{"compound": "orthorhombic HfBi2Sb", "space_group": "Cmc21", "method": "r²SCAN", "mean separation ⟨d⟩ between antimony and its 3 closest neighbors [Å]": 3.046}
{"compound": "Sc2SbAsS6", "space_group": "Pm", "method": "r²SCAN+D3(BJ)", "mean separation ⟨d⟩ between antimony and its 3 closest neighbors [Å]": 2.531, "mean separation ⟨d⟩ between arsenic and its 3 closest neighbors [Å]": 2.374}
{"compound": "monoclinic Sb3As5Se12", "space_group": "Pm", "method": "HSE06+D3", "mean separation ⟨d⟩ between antimony and its 3 closest neighbors [Å]": 2.684, "mean separation ⟨d⟩ between arsenic and its 3 closest neighbors [Å]": 2.504}
{"compound": "monoclinic Cs4BiSbO5", "space_group": "Cm", "method": "HSE06", "mean separation ⟨d⟩ between antimony and its 3 closest neighbors [Å]": 1.942, "mean separation ⟨d⟩ between bismuth and its 3 closest neighbors [Å]": 2.054}
{"compound": "monoclinic BiSb7S12", "space_group": "Pm", "method": "HSE06+D3", "mean separation ⟨d⟩ between antimony and its 3 closest neighbors [Å]": 2.560, "mean separation ⟨d⟩ between bismuth and its 3 closest neighbors [Å]": 2.617}
{"compound": "orthorhombic Fr4Zn2Cd2SbAs3", "space_group": "Imm2", "method": "PBEsol", "mean separation ⟨d⟩ between antimony and its 3 closest neighbors [Å]": 2.677}